compound & space group & theory & computed E$_{gap}$ with SO coupling [eV] \\
\hline
Pt$_{2}$LuB & P6$_{2}$22, #180 & r2SCAN meta-GGA & 0.00 \\
LaPtSb & P63mc & HSE06 hybrid DFT & 0.00 \\
Ba2Ca2Au3 & C2/m & r2SCAN meta-GGA & 0.00 \\
GaIr$_{2}$Sr$_{2}$ & C2/c, #15 & r2SCAN meta-GGA & 0.00 \\
SnCuSb$_{2}$ & I$\bar{4}$2d, #122 & r²SCAN+rVV10 & 0.00 \\
SnMg$_{15}$ & P$\bar{6}$m2, #187 & r2SCAN meta-GGA & 0.00 \\
Sn$_{7}$Ag$_{2}$Ba$_{3}$ & Cmmm, #65 & r2SCAN meta-GGA & 0.00 \\
SnGeSb$_{2}$ & R$\bar{3}$m, #166 & r²SCAN+rVV10 & 0.00 \\
Sn$_{3}$SeS$_{2}$ & P$\bar{3}$m1, #164 & HSE06 hybrid DFT & 0.16 \\
GaPt$_{2}$Mg$_{2}$ & C2/c, #15 & r2SCAN meta-GGA & 0.00 \\
AuRh5Se8 & F-43m & r2SCAN meta-GGA & 0.00 \\
GaAu$_{4}$Sr$_{2}$Si$_{3}$ & P$\bar{4}$m2, #115 & r2SCAN meta-GGA & 0.00 \\